Within HSEsol, trigonal S6 Se2 Ti3 V1 (P3m1) is found to have a net moment of 0.08 μB per atom. Within DFT-LDA, tetragonal Ga5 Mn4 Ni1 (P4/mmm) (on the lattice of Mn4NiAl5) is found to have a net moment of 0.94 μB per atom. trigonal Co1 Ni2 (P$\bar{3}$m1) was studied in BEEF-vdW, where its net moment equals 1.00 μB per atom. orthorhombic Al6 Fe8 Ga1 In1 (Fmmm) (spins ferromagnetic) was studied in DFT (PBEsol), where its net moment equals 0.36 μB per atom. tetragonal Fe1 In5 Y1 (P4/mmm) was studied in r2SCAN meta-GGA, where its net moment equals 0.00 μB per atom. rhombohedral Mn1 S6 Y2 Zr1 (R3) (+0.8% biaxial strain in the (10-10) plane) was studied in HSE06 hybrid DFT, where its net moment equals 0.50 μB per atom. monoclinic Ag3 Cr1 H6 (C2/m) was studied in DFT-LDA, where its net moment equals 0.30 μB per atom. orthorhombic Fe1 Ir1 Ni1 V1 (Pmmm) (-1% biaxial strain in the (001) plane) was studied in HLE17 (remark: doubtful), where its net moment equals 0.31 μB per atom.